Simulation summary

Task: estimate the a mean-field microkinetic model on r2SCAN+rVV10//rev-vdW-DF2 (worse than guessing on published processes) result for Ir growth on Ir(111) by thermal ALD, half-cycle A: IrCl(CO)3, half-cycle B: O2 (doses: 10 Pa for 2 s then 100 Pa for 10 s, with 5 s purges) (remark: this model missed its lab check; the model has no sink for the precursor's carbon, so any that stays limits growth; unlimited, CVD-like growth from an endless supply of gas; growth may be false, as it's under a layer whose volatility is assumed).
Answer: net areal density of Ir atoms added per cycle at 300 °C 7.2 atoms/nm²

Q: What does a mean-field microkinetic model on RPBE//rev-vdW-DF2 (worse than guessing on published processes) give for IrSi deposition on the Si-terminated (011) face of IrSi (indexed with b < a < c) by thermal ALD with successive exposures to Ir(CH2CHCH2)(CO)3 and SiH3N(CH3)2 (doses: 10 Pa for 2 s then 100 Pa for 10 s, with 5 s purges) (remark: this model missed its lab check; growth from the precursor alone may be false; the model has no sink for the precursor's carbon, so any that stays limits growth; no growth of IrSi, with solid SiC favoured; that may be false, as this functional puts deposition too far uphill; not yet steady)?
A: The net areal density of Ir atoms added per cycle at 100 °C is 0.00 atoms/nm² and the net areal density of Si atoms added per cycle at 100 °C is 0.00 atoms/nm².